DFT results

Pt₆NiIrSi₈ (Cm) by r2SCAN → mean interatomic distance between nickel and its 6 nearest neighbouring atoms 2.436 angstrom, mean interatomic distance between iridium and its 6 nearest neighbouring atoms 2.449 angstrom